AuAg4 in Immm by r2SCAN → unit-cell edge length a 2.909 Å, cell parameter along the b axis 4.105 Å, cell length c 14.50 Å, density ρ 12.05 g/cm^3, nearest-neighbor distance averaged over all atoms 2.891 Å
rhombohedral Bi2FeNaO6 in R3, #146 by HSE06 → unit-cell edge length a 5.497 Å, cell length c 15.43 Å, density ρ 7.314 g/cm^3, nearest-neighbor distance averaged over all atoms 2.089 Å
YbMn2Ge2 in I4/mmm, +1.6% biaxial strain in the (001) plane by r2SCAN (remark: not the ground state) → unit-cell edge length a 4.218 Å, cell length c 10.75 Å, density ρ 7.434 g/cm^3, nearest-neighbor distance averaged over all atoms 2.676 Å, minimum distance from Yb to its nearest neighbors 3.239 Å, longest Yb bond length in the first coordination shell 3.417 Å [lab value: unstrained YbMn2Ge2 (CeAl2Ga2 type, I4/mmm): a = 4.067, c = 10.871 Å]
tetragonal Co2Cu2Ti3 in I4/mmm, #139, at 9 GPa by PBEsol → unit-cell edge length a 2.935 Å, cell length c 19.87 Å, density ρ 7.537 g/cm^3, nearest-neighbor distance averaged over all atoms 2.482 Å, minimum distance from Co to its nearest neighbors 2.458 Å, longest Co bond length in the first coordination shell 2.935 Å